Simulation summary

Q: What does r²SCAN+rVV10 give for Hf2Sn3S4Se6 in P3m1 (-1.5% biaxial strain in the (0001) plane)?
A: The electron effective mass is 0.48 m_0.

Q: What does r²SCAN give for AuS2Cl in C2221 (+1% uniaxial strain along [100])?
A: The electron effective mass is 0.58 m_0.

Task: estimate the PBEsol result for trirutile magnesium tantalate (uniaxial [110] strain of +1.5%).
Answer: electron effective mass 1.49 m_0

Task: estimate the PBEsol result for Pb3SnTe4 in C2/m, No. 12 (remark: doubtful).
Answer: electron effective mass 0.12 m_0

Q: What does r²SCAN give for LaAg2SbO2Se2 in P4mm (remark: doubtful: the gap is so narrow that the bands may be inverted)?
A: The electron effective mass is 0.16 m_0.

Task: estimate the r²SCAN+D3(BJ) result for C6H3Cl3 in C2/c, No. 15.
Answer: electron effective mass 3.75 m_0

Q: What does rev-vdW-DF2 give for Mg2CdCl6 in C2/m, No. 12?
A: The electron effective mass is 0.49 m_0.

Task: estimate the WC result for Cs2TaOI5 in I4mm, No. 107.
Answer: electron effective mass 0.93 m_0

Task: estimate the WC result for CaB2O3F2 in P31m, No. 157 (lattice fixed to that of SrB2O3F2).
Answer: electron effective mass 0.61 m_0

Q: What does TASK give for Ag3VSSe3 in R3m, No. 160 (remark: doubtful)?
A: The electron effective mass is 3.39 m_0.

Q: What does r²SCAN give for ordered Mg0.4Hg0.6Te in I-4m2, No. 119?
A: The electron effective mass is 0.07 m_0.

Q: What does N12 give for BaCu2TiS4 in I222, No. 23?
A: The electron effective mass is 0.93 m_0.

Q: What does mTASK give for C18H10Cl2O2Se2 in P21/c, No. 14?
A: The electron effective mass is 2.58 m_0.

Q: What does r²SCAN+rVV10 give for CdPb3Zn2O6 in Cmm2, No. 35?
A: The electron effective mass is 0.65 m_0.

Task: estimate the rVV10 result for C10F8N2 in P21/c, No. 14 (remark: doubtful).
Answer: electron effective mass 4.78 m_0

Q: What does r²SCAN+D3(BJ) give for C6H10Cl4N4Pt in P-1, No. 2 (at 2 GPa) (remark: doubtful)?
A: The electron effective mass is 2.65 m_0.

Task: estimate the LDA result for cobalt phosphosulfide in Pca21, No. 29 (remark: doubtful).
Answer: electron effective mass 2.91 m_0

Q: What does r²SCAN give for Ca4MgSe5 in R-3m, No. 166?
A: The electron effective mass is 0.44 m_0.

Q: What does SCAN give for SrPdO3 in P63/mmc, No. 194 (lattice fixed to that of BaPdO3)?
A: The electron effective mass is 1.11 m_0.

Task: estimate the AM05 result for Ga5Al3AsSb7 in Pmm2 (remark: doubtful: the gap is so narrow that the bands may be inverted).
Answer: electron effective mass 0.12 m_0

Q: What does HSE12s give for GeMgSe2 in Cmc21, No. 36 (remark: doubtful)?
A: The electron effective mass is 0.16 m_0.

Q: What does LDA give for K5AgO2Se in P4/mmm, No. 123?
A: The electron effective mass is 0.49 m_0.

Task: estimate the r²SCAN result for Lu2TiNbO7 in Cmcm, No. 63 (remark: doubtful).
Answer: electron effective mass 7.57 m_0

Q: What does GLLB-SC give for carbon dioxide in P42/mnm, No. 136?
A: The electron effective mass is 0.78 m_0.